DFT results

1. wurtzite-stannite copper zinc silicon selenide, electrons as charge carriers: r2SCAN+SOC maximum S²σ/τ at room temperature for abs(S) ≥ 100 μV/K 1.5 ×10¹⁰ W/(m K² s), maximum S²σ/τ at 600 K for abs(S) ≥ 100 μV/K 4.1 ×10¹⁰ W/(m K² s)
2. BaCsPS4 (Pnma, #62): r2SCAN and r2SCAN+rVV10 highest polar longitudinal optical phonon frequency 585 cm^-1
3. CdBeGe2As4 (I-4, #82): r²SCAN dE_g/dT at room temperature -0.31 meV/K, zero-point motion correction to the bandgap -49 meV, ΔE_g at room temperature relative to the static-lattice gap -113 meV, change in band gap from 0 to 300 K -64 meV, average electronic permittivity ε_el 13.00
4. CaB4O6F2 (P-1, #2): r²SCAN square root of the per-axis mean-square displacement (MSD) of Ca at 298 K 0.099 angstrom, square root of the per-axis mean-square displacement (MSD) of B at 298 K 0.099 angstrom, square root of the per-axis mean-square displacement (MSD) of O at 298 K 0.116 angstrom, square root of the per-axis mean-square displacement (MSD) of F at 298 K 0.152 angstrom
5. ZnMg2N2 (I4/mmm, #139), at a temperature of 600 K: r²SCAN frequency at 50% cumulative lattice thermal conductivity 108 cm^-1, frequency at 90% cumulative lattice thermal conductivity 340 cm^-1
6. Ni2Sr3O6 (R-3c, #167), at a temperature of 300 K: r2SCAN+U median heat-carrier MFP 36 nm, median phonon group velocity (heat-carrying modes) 3.4 km/s, τ_median of heat-conducting phonons 9.6 ps
7. SrSiAs2 (I-42d, #122): r2SCAN and r2SCAN+rVV10 high-frequency dielectric constant ε_∞ 9.52, ε_ion 7.05, RI 3.09, refractive index anisotropy (Δn) 0.241, below-gap reflectance 0.261, electronic polarizability 17.7 Å³ per formula unit
8. Mn2As (P4/nmm): r²SCAN (remark: without LO-TO splitting) highest Γ-point phonon frequency 259 cm^-1
9. Ca2SeS (R-3m, #166): r²SCAN highest polar longitudinal optical phonon frequency 318 cm^-1
10. WMo2S6 (P3m1), electrons: HSE06+SOC S at carrier concentration 1e+18 cm⁻³ and T = 300 K -560 μV/K, S at carrier concentration 1e+19 cm⁻³ and T = 300 K -362 μV/K, S at carrier concentration 1e+20 cm⁻³ and T = 300 K -174 μV/K, S at carrier concentration 1e+21 cm⁻³ and T = 300 K -64 μV/K
11. NiO2 (P63mc): HSE high-frequency dielectric constant ε_∞ 8.92, RI 2.99, refractive index anisotropy (Δn) 1.556, below-gap reflectance 0.248, electronic polarizability 5.01 Å³ per formula unit
12. Ag3In2(PO4)3 (C2/c), at 300 K: r²SCAN median heat-carrier MFP 1.1 nm, median phonon group velocity (heat-carrying modes) 1.3 km/s, τ_median of heat-conducting phonons 1.1 ps
13. CoHfAs (Pnma, #62): r²SCAN centroid of the phonon DOS 181 cm^-1, Debye temperature Θ_D based on the mean phonon frequency ⟨ω⟩ 347 K, widest phononic band gap 17 cm^-1, energy of zero-point lattice vibrations 33.6 meV/atom, c_v at 298 K 0.223 J g⁻¹ K⁻¹
14. delafossite CuPrO2: r²SCAN Fröhlich polaron binding energy E_p (hole) 150 meV, Fröhlich polaron binding energy E_p (electron) 87 meV
15. rock salt strontium monosulfide (Fm-3m, #225), electrons as charge carriers: HSE06+SOC S at carrier concentration 1e+18 cm⁻³ and T = 900 K -636 μV/K, S at carrier concentration 1e+19 cm⁻³ and T = 900 K -438 μV/K, S at carrier concentration 1e+20 cm⁻³ and T = 900 K -245 μV/K, S at carrier concentration 1e+21 cm⁻³ and T = 900 K -88 μV/K
16. cavoite (V3CaO7): r2SCAN+U square root of the per-axis mean-square displacement (MSD) of Ca at 0 K 0.048 angstrom, square root of the per-axis mean-square displacement (MSD) of V at 0 K 0.038 angstrom, square root of the per-axis mean-square displacement (MSD) of O at 0 K 0.060 angstrom